Computed values

[PBEsol on HSE06 geometries] magnesium monoxide (MgO) in Fm-3m, P_O center, q = +1, S = 1, approximate D_3d symmetry: total net spin on magnesium atoms = 0.25 electrons, total net spin on oxygen atoms = 0.71 electrons, total net spin on phosphorus atoms = 1.04 electrons